| Compound | Symmetry | Theory | Unsigned quadrupole coupling constant (QCC) of Bi [MHz] | Highest pure quadrupole resonance frequency of bismuth [MHz] |
|---|---|---|---|---|
| barium bismuth molybdenum oxide BaBi2Mo4O16 | C2/c, No. 15 | r²SCAN | 83.3 | 12.8 |